formula; symmetry; functional; result
Cs₃Sc₂NpTe₆; C2/m, #12; r²SCAN+rVV10; electron effective mass 0.66 mₑ
Mg₄GeSe₆; Cc, #9; r²SCAN+rVV10; "zz component of the Ge electric-field-gradient tensor in its principal axis system -2.09 ×10²¹ V/m²; asymmetry parameter η of the Ge EFG tensor 0.90; abs(CQ) for Ge 9.92 MHz; maximum germanium nuclear quadrupole resonance (NQR) frequency 1.54 MHz"